DFT results

At the DFT (r2SCAN) level, YFeGe (I4/mmm) shows a field gradient Vzz (Y) of -0.99 ×10²¹ V/m², a field gradient's asymmetry (Y) of 0.00, a field gradient Vzz (Fe) of -0.85 ×10²¹ V/m², a field gradient's asymmetry (Fe) of 0.67, a field gradient Vzz (Ge) of 3.74 ×10²¹ V/m² and a field gradient's asymmetry (Ge) of 0.00.
According to r2SCAN+rVV10, La4RhPSe2 (P2/m) has a volume of 27.8 Å³/atom.
According to DFT (r2SCAN), the La-Mg-Co-Al compound LaMgCoAl2 (P4/mmm) has a plasma frequency of 2.23 eV, a rms Fermi velocity of 4.62 ×10⁵ m/s, a resistivity times mean free path of 47.7 ×10⁻¹⁶ Ω m², a lowest plasma frequency of 1.64 eV, a highest plasma frequency of 2.47 eV and a resistivity times mean free path along best axis of 37.4 ×10⁻¹⁶ Ω m².
At the r2SCAN+U level, thallium lead plutonium oxide (Tl4PbPu3O12) (Im-3m) shows a mean Bader charge (Tl) of 0.78 e, a mean Bader charge (Pb) of 1.53 e, a mean Bader charge (Pu) of 2.69 e and a mean Bader charge (O) of -1.06 e.
According to DFT (r2SCAN), the Ti-Pd compound Ti3Pd7 (C2/m) has a density of 9.89 g/cm³.
According to DFT (r2SCAN), the Sc-Mg-Ni compound Sc6MgNi2 (Immm) has an electrons per atom (filled shells, Sc 3d) of 1.9, a band centre from the Fermi level (filled shells, Sc 3d) of -1.22 eV, an electrons per atom (filled shells, Ni 3d) of 8.9 and a band centre from the Fermi level (filled shells, Ni 3d) of -2.27 eV.
At the DFT (r2SCAN) level, Na2Bi(AsO4)(CO3) (P21/m) shows a nearest neighbours (C–O) of 1.24 Å, a nearest neighbours (As–O) of 1.67 Å, a nearest neighbours (Bi–O) of 2.26 Å and a nearest neighbours (Na–O) of 2.32 Å.
According to DFT (r2SCAN), strontium aluminum germanide (SrAl3Ge) (I4mm) has a quadrupole coupling size (Ge) of 7.57 MHz and a highest NQR line (Ge) of 1.26 MHz.
According to r2SCAN+U, Y2MnO4(AsO4) (I-4m2) has a largest spin moment within a sphere of 1.53 μB.
According to DFT (r2SCAN), Ca3Ni6SiB2 (R-3m) has a mean Bader basin volume (Ca) of 12.3 Å³, a mean Bader basin volume (Ni) of 14.5 Å³, a mean Bader basin volume (Si) of 19.9 Å³ and a mean Bader basin volume (B) of 8.3 Å³.
At the DFT (r2SCAN) level, strontium silver fluoride (SrAgF6) (P-1) shows a distance to the next valence band of its spin of 0.78 eV.
According to r2SCAN+rVV10, ordered CaSe0.75S0.25 (P4/mmm) has a nearest neighbours (Ca–S) of 2.86 Å and a nearest neighbours (Ca–Se) of 2.90 Å.
According to DFT (r2SCAN), thallium strontium scandium oxide (TlSr2ScO5) (Ima2) has a mean Bader charge (Tl) of 1.41 e, a mean Bader charge (Sr) of 1.60 e, a mean Bader charge (Sc) of 2.06 e and a mean Bader charge (O) of -1.33 e.
According to DFT (r2SCAN), nickel gallium phosphide (Ni4GaP) (Pmc21) has a permittivity at 633 nm (ε1) of 1.6 and a permittivity at 633 nm (ε2) of 22.
According to DFT (r2SCAN), Y4SbPS2 (P2/m) has an absorption of a small sphere in water (400 to 700 nm) of 13 μm²/μm³ and an absorption of a small sphere in water (700 to 1350 nm) of 19 μm²/μm³.
According to r2SCAN+U+rVV10, TlMnAsI6 (P312) has a mean Bader charge (Tl) of 0.61 e, a mean Bader charge (Mn) of 1.21 e, a mean Bader charge (As) of 0.67 e and a mean Bader charge (I) of -0.42 e.